DFT results

OFR2 predicts that InAl$_{2}$NAs$_{2}$ (P3m1) has a D(E) averaged from about 0.4 eV below to about 0.4 eV above E$_{F}$ of 0.114 states/eV per atom.
WC gives Zr2Pt6B (Fm-3m) a D(E) averaged from about 0.2 eV below to about 0.2 eV above E$_{F}$ of 1.113 states/eV per atom.
PET-OMat-S (machine-learned potential) predicts that Co$_{2}$IrPd (P2$_{1}$/m) has a shear modulus (VRH average) of 91.56 GPa, a Hill Young's modulus E$_{H}$ of 238.5 GPa, a Voigt-Reuss-Hill Poisson ratio ν$_{VRH}$ of 0.302, an aggregate compressional wave velocity V$_{P}$ of 4.958 km/s, a shear sound speed (polycrystalline) of 2.639 km/s and a θ$_{D}$ from elastic constants of 371.9 K.
DFT (LDA) predicts that Ta2WMoSe8 (P-6m2) has a D(E) averaged from about 0.4 eV below to about 0.4 eV above E$_{F}$ of 0.376 states/eV per atom.
DFT-PBEsol predicts that NaBe$_{2}$Zn$_{2}$P$_{3}$ (R$\bar{3}$m) (R$\bar{3}$m ordering, 100% unlike pairs) has a bulk modulus K of 62 GPa.
DFT-PBEsol predicts that Sc$_{3}$ZrAu$_{2}$ (P4/mmm) has a theoretical bandgap of 0.00 eV.
DFT (LDA) predicts that Au12Zn3Cu (Im-3m) (remark: doubtful: the k-mesh, or the interpolation on it, may be too coarse) has a D(E) averaged from about 0.4 eV below to about 0.4 eV above E$_{F}$ of 0.334 states/eV per atom.
revTPSS gives Rh (under uniaxial strain of +2.4% in the [111] direction) a D(E) averaged from about 0.2 eV below to about 0.2 eV above E$_{F}$ of 1.317 states/eV per atom, an average electron speed at the Fermi level of 5.998 10⁵ m/s, a total energy per atom referenced to zero strain of 12.44 meV per atom and a uniaxial stress (tension positive) of 11.85 GPa.